Calculated properties

Q: What does r²SCAN+rVV10 shifted to the HSE06 gap give for C₈H₆N₂ [P2₁2₁2₁]?
A: The long-wavelength index of refraction is 1.89, the clamped-ion dielectric permittivity ε(∞) is 3.59, the 589 nm refractive index is 1.97, the birefringence Δn at long wavelengths is 0.375, the birefringence Δn at 589 nm is 0.433 and the Abbe number (νd) is 14.